Calculated properties

GeNi3Si2Ti3 (P-62m) by optB86b-vdW => formation energy from the elements -0.75 eV atom⁻¹
I-Cu2S4W by rVV10 => formation energy from the elements -0.54 eV atom⁻¹